* amorphous InGaZnO_x (In/Ga/Zn molar ratio 1/4/1), O atom (bonded to 3 Ga; 2.81 Å from the defect) at an O vacancy with one H 2.6 Å away (charge -1; as H on metal; the missing O was bonded to 1 In and 2 Ga; the metals nearest to the vacant site are Ga at 1.4 Å, In at 1.9 Å, Ga at 2.1 Å, Zn at 3.1 Å and Ga at 3.4 Å): DFT-r2SCAN (remark: not checked against measurements; a learned potential made the glass; metals trap two of the electrons, and in HSE06 such forms are almost never as stable as charge +1; without the cell's charged background, about 0.2 eV higher per unit of positive charge; with the core hole its sign may differ) initial-state chemical shift of the O 1s binding energy from its mean in the defect-free film -0.65 eV, defect-induced initial-state shift in the O 1s binding energy of the same atom 0.10 eV
* a-InGaO (In:Ga = 2:1), O atom (bonded to 4 In; 3.08 Å from the defect) at interstitial H (charge +1; as a hydroxyl; nearest metals In at 2.3 Å, In at 2.5 Å, In at 2.8 Å, In at 2.8 Å and In at 2.8 Å): DFT-r2SCAN (remark: not checked against measurements; a learned potential made the glass; without the cell's charged background, about 0.2 eV higher per unit of positive charge; with the core hole its sign may differ) initial-state chemical shift of the O 1s binding energy from its mean in the defect-free film -0.11 eV, defect-induced initial-state shift in the O 1s binding energy of the same atom -0.01 eV
* amorphous In-Ga-Zn oxide (In:Ga:Zn = 1:1:4), O atom (bonded to 2 In, 1 Ga and 1 Zn; 2.89 Å from the defect) at an O vacancy with one H 3.6 Å away (charge -1; as H on metal; the missing O was bonded to 2 In and 2 Zn; the metals nearest to the vacant site are In at 1.8 Å, In at 2.1 Å, Zn at 2.3 Å, Zn at 2.4 Å and In at 3.5 Å): DFT-r2SCAN (remark: not checked against measurements; a learned potential made the glass; it may ionize in a larger cell; metals trap two of the electrons, and in HSE06 such forms are almost never as stable as charge +1; without the cell's charged background, about 0.2 eV higher per unit of positive charge; with the core hole its sign may differ) initial-state chemical shift of the O 1s binding energy from its mean in the defect-free film -0.06 eV, defect-induced initial-state shift in the O 1s binding energy of the same atom -0.07 eV
* amorphous Ga2O3, interstitial H (charge -1): DFT-r2SCAN (remark: not checked against measurements; a learned potential made the glass; without the cell's charged background, about 0.2 eV higher per unit of positive charge; with the core hole its sign may differ; some sites aren't minima in HSE06; some sites include a lasting rearrangement of the glass; most sites probably have a lower form) initial-state O 1s binding energy shift (averaged over O atoms within 4 Å of the defect, relative to the same atoms in the defect-free structure, mean of 33 sites) -0.16 eV, initial-state O 1s core-electron binding energy shift (ΔCEBE) from the same atoms in the defect-free host, averaged over O within 4 Å of the defect, minimum of 33 sites sampled -0.49 eV, initial-state O 1s binding energy shift (averaged over O atoms within 4 Å of the defect, relative to the same atoms in the defect-free structure, maximum of 33 sites) 0.13 eV
* amorphous InGaZnO_x (In/Ga/Zn molar ratio 2/3/1), O atom (bonded to 1 In, 1 Ga and 1 Zn; 2.99 Å from the defect) at an O vacancy (charge 0; the missing O was bonded to 1 In, 1 Ga and 1 Zn; nearest metals In at 1.8 Å, Ga at 2.0 Å, Zn at 2.2 Å, In at 3.3 Å and In at 3.5 Å): DFT-r2SCAN (remark: not checked against measurements; a learned potential made the glass; includes a lasting rearrangement of the glass; with the core hole its sign may differ) initial-state chemical shift of the O 1s binding energy from its mean in the defect-free film -0.42 eV, defect-induced initial-state shift in the O 1s binding energy of the same atom 0.04 eV
* amorphous InGaZnO_x (In/Ga/Zn molar ratio 1/1/2), O atom (bonded to 1 Ga and 3 Zn; 3.69 Å from the defect) at an O vacancy holding two H (charge 0; as two H on metals; the missing O was bonded to 1 Ga and 2 Zn; nearest metals Ga at 1.9 Å, Zn at 1.9 Å, Zn at 2.1 Å, Zn at 3.1 Å and Ga at 3.3 Å): DFT-r2SCAN (remark: not checked against measurements; a learned potential made the glass; with the core hole its sign may differ) initial-state chemical shift of the O 1s binding energy from its mean in the defect-free film 0.14 eV, defect-induced initial-state shift in the O 1s binding energy of the same atom -0.03 eV
* amorphous InGaZnO_x (In/Ga/Zn molar ratio 3/2/1), O atom (bonded to 3 In and 1 Zn; 3.13 Å from the defect) at interstitial H (charge +1; as a hydroxyl; nearest metals Ga at 2.3 Å, Zn at 2.5 Å, Ga at 2.7 Å, In at 2.7 Å and Ga at 3.0 Å): DFT-r2SCAN (remark: not checked against measurements; a learned potential made the glass; without the cell's charged background, about 0.2 eV higher per unit of positive charge; with the core hole its sign may differ) initial-state chemical shift of the O 1s binding energy from its mean in the defect-free film 0.50 eV, defect-induced initial-state shift in the O 1s binding energy of the same atom 0.11 eV
* amorphous In-Zn oxide (In:Zn = 1:5), O atom (bonded to 1 In and 3 Zn; 3.97 Å from the defect) at interstitial H (charge -1; as a hydroxyl; nearest metals Zn at 2.4 Å, Zn at 2.4 Å, In at 2.6 Å, Zn at 2.7 Å and In at 2.9 Å): DFT-r2SCAN (remark: not checked against measurements; a learned potential made the glass; it may ionize in a larger cell; metals trap two of the electrons, and in HSE06 such forms are almost never as stable as charge +1; without the cell's charged background, about 0.2 eV higher per unit of positive charge; with the core hole its sign may differ) initial-state chemical shift of the O 1s binding energy from its mean in the defect-free film 0.04 eV, defect-induced initial-state shift in the O 1s binding energy of the same atom 0.09 eV
* a-InZnO (In:Zn = 2:1), O atom (bonded to 3 In; 2.93 Å from the defect) at interstitial H (charge -1; as a hydroxyl; nearest metals Zn at 2.1 Å, Zn at 2.4 Å, In at 2.7 Å, In at 2.8 Å and In at 2.9 Å): DFT-r2SCAN (remark: not checked against measurements; a learned potential made the glass; it may ionize in a larger cell; metals trap two of the electrons, and in HSE06 such forms are almost never as stable as charge +1; without the cell's charged background, about 0.2 eV higher per unit of positive charge; with the core hole its sign may differ) initial-state chemical shift of the O 1s binding energy from its mean in the defect-free film 0.25 eV, defect-induced initial-state shift in the O 1s binding energy of the same atom 0.36 eV
* a-InGaO (In:Ga = 1:2), O atom (bonded to 3 Ga; 3.72 Å from the defect) at an O vacancy holding one H (charge +1; as H on metal; the missing O was bonded to 1 In and 2 Ga; nearest metals Ga at 1.9 Å, In at 2.2 Å, Ga at 2.3 Å, Ga at 3.1 Å and Ga at 3.7 Å): DFT-r2SCAN (remark: not checked against measurements; a learned potential made the glass; without the cell's charged background, about 0.2 eV higher per unit of positive charge; with the core hole its sign may differ) initial-state chemical shift of the O 1s binding energy from its mean in the defect-free film 0.83 eV, defect-induced initial-state shift in the O 1s binding energy of the same atom 0.01 eV
* amorphous InGaZnO4 of low density (5.53 g/cm³), O atom (bonded to 1 In, 1 Ga and 1 Zn; 3.34 Å from the defect) at an O vacancy with one H 2.5 Å away (charge -1; as H on metal; the missing O was bonded to 4 In; the metals nearest to the vacant site are In at 1.9 Å, In at 2.0 Å, In at 2.5 Å, In at 2.7 Å and Ga at 3.6 Å): DFT-r2SCAN (remark: not checked against measurements; a learned potential made the glass; metals trap two of the electrons, and in HSE06 such forms are almost never as stable as charge +1; includes a lasting rearrangement of the glass; without the cell's charged background, about 0.2 eV higher per unit of positive charge; with the core hole its sign may differ) initial-state chemical shift of the O 1s binding energy from its mean in the defect-free film -0.56 eV, defect-induced initial-state shift in the O 1s binding energy of the same atom -0.27 eV
* amorphous InGaZnO_x (In/Ga/Zn molar ratio 1/2/1), O atom (bonded to 2 Ga and 1 Zn; 2.80 Å from the defect) at an O vacancy holding one H (charge +1; as H on metal; the missing O was bonded to 2 In, 1 Ga and 1 Zn; nearest metals Zn at 2.0 Å, In at 2.2 Å, In at 2.3 Å, Ga at 2.5 Å and In at 3.3 Å): DFT-r2SCAN (remark: not checked against measurements; a learned potential made the glass; without the cell's charged background, about 0.2 eV higher per unit of positive charge; with the core hole its sign may differ) initial-state chemical shift of the O 1s binding energy from its mean in the defect-free film -0.06 eV, defect-induced initial-state shift in the O 1s binding energy of the same atom 0.01 eV